DFT results

Within GGA-PBEsol, substitutional hafnium on the strontium site (13-fold site) in In₂NSr₄ (I4₁/amd) (on 1 of 16 sublattice sites) is found to have an electronic density of states near the Fermi level (within about 0.4 eV) of 0.382 states/eV per atom. Within OFR2, AlAu (P3̄1m) is found to have an electronic density of states near the Fermi level (within about 0.4 eV) of 0.205 states/eV per atom. Within r²SCAN, a neutral germanium monovacancy in GeIrY (Pnma) (supercell of 24 atoms) is found to have an average outward movement of the atoms coordinating the defect site of 0.185 angstrom and a max. displacement of host atoms of 0.241 angstrom. AlO₁₂Ti₇ (P1) was studied in r²SCAN, where its theoretical density equals 4.589 g/cc, its mean nearest-neighbor separation equals 1.960 angstrom, its cell parameter a equals 5.200 angstrom, its b-axis lattice constant equals 5.207 angstrom, its unit-cell edge length c equals 7.405 angstrom and its average bond length from Al to its 6 closest atoms equals 1.935 angstrom. moly disilicide (Pnma) was studied in GGA-PBEsol, where its formation energy from the elements equals -0.57 eV atom⁻¹. Experiment gives MoSi2 (tetragonal, I4/mmm) a formation enthalpy of -131.9 kJ/mol. A 2D sheet of titanium(I) fluoride (R3̄m) (4 ML) was studied in r2SCAN+D3(BJ), where its electronic density of states near the Fermi level (within about 0.2 eV) equals 0.327 states/eV per atom. Within PET-MAD-S 1.6+D3(BJ) (machine-learned potential), Ge₂I₈K₃Rb (Amm2) is found to have a maximum phonon frequency at Γ (simulation cell) of 155.0 1/cm. Within r²SCAN, a (001)-oriented surface of BaCa (P4/nmm) (film thickness 9.0 Å) is found to have a workfunction of 2.22 eV. Substitutional iron on the phosphorus site in Ag₃PSe₄ (Pmn2₁) (on 1 of 4 sublattice sites) was studied in PBEsol+SOC, where its M_tot per cell equals 3.003 μ_B, its maximum atom-resolved spin moment equals 2.575 μ_B and its maximum absolute local orbital moment equals 0.085 μ_B. Within LDA, Si substituting for As (site 1 of 4) in GaAl4NAs4 (Cm) (1 in 20) (remark: doubtful: it includes the strain energy of another functional's geometry) is found to have a substitutional energy of 1.82 eV. Within HSE, In3GaS4Te2 (Cm) is found to have an electronic density of states near the Fermi level (within about 0.4 eV) of 0.024 states/eV per atom. The (10-11) surface of Ag2Al3 (R-3m) (7.6 Å film) was studied in GGA-PBEsol, where its electronic density of states near the Fermi level (within about 0.2 eV) equals 0.341 states/eV per atom.